DFT results

W substituting for Si at the (112)[1-10] symmetric tilt grain boundary in C11b MoSi2, substituting for Si on the boundary plane, one solute atom per 0.82 nm²; r²SCAN (remark: not checked against measurements; the solute relaxes over 1 Å off that site); segregation energy from a substitutional site in bulk MoSi2 (negative if bound): -2.52 eV